First-principles data

With vdW-DF2, we obtain for MgZn₂Cl₆ (magnesium zinc chloride) [C2/m, monoclinic] an electron band mass of 0.43 m_e.

With PBEsol, we obtain for Ir2Rh3Ag [P3m1] (+1.5% uniaxial strain along [0001]) a volume per atom of 14 Å³ per atom.

With PBEsol, we obtain for HfZr₃O₈ (hafnium zirconium oxide) [R3̄m, rhombohedral] a hole effective mass m_h* harmonically averaged over directions of 0.707 m_e.

With PET-OMat-S (machine-learned potential), we obtain for Na₂LiVH₆ (sodium lithium vanadium hydride) [Fm3̄m, cubic] (remark: without LO-TO splitting) a highest Γ-point phonon frequency of 1626 cm^-1.